First-principles data

| formula | symmetry | case | theory | remark | result |
|---|---|---|---|---|---|
| Ba3SrAu2O | C2/m | +1% strain applied along the [010] axis | DFT (r2SCAN) | - | N(E) within ~0.2 eV of E_F 0.744 states/eV per atom; ΔE vs. the undeformed cell 0.185 meV/atom; applied uniaxial stress (σ > 0 for tension) 0.311 GPa |
| MoSTe | P3m1 | lattice fixed to that of TiSTe | r²SCAN+rVV10 | doubtful | N(E) within ~0.2 eV of E_F 0.307 states/eV per atom |
| BaHfSe3 | P6_3/mmc | lattice fixed to that of BaTiSe3 | DFT (r2SCAN) | doubtful | N(E) within ~0.2 eV of E_F 0.113 states/eV per atom |
| CoPtAs | F-43m | - | hybrid DFT (HSE06) | - | N(E) within ~0.2 eV of E_F 0.411 states/eV per atom; spin polarization around the Fermi energy -7.44 %; largest local spin magnetic moment μ_spin 1.705 μ_B |